Calculated properties

LDA gives a P atom occupying a S lattice site (PS) (site 1 of 2) in orthorhombic Cd₅S₃Se₂ (Immm) (1 in 9) (remark: doubtful: it includes the strain energy of another functional's geometry) a ΔE_sub of 2.15 eV.
TM gives orthorhombic Ca₃Pd₂Au (Cmmm) a density of states within about 0.4 eV of the Fermi energy of 0.375 states/eV per atom.
GGA-PBEsol predicts that a (110) slab of RhPtPd₂Ga₂ (about 7 Å thick (on the ordered crystal's own axes), with Sn for the outermost Ga) has a calculated electronic band gap of 0.00 eV.
rSCAN gives a sheet of ZnTe (R-3m) (1 layer) a hole effective mass (harmonic mean over directions) of 0.243 m0.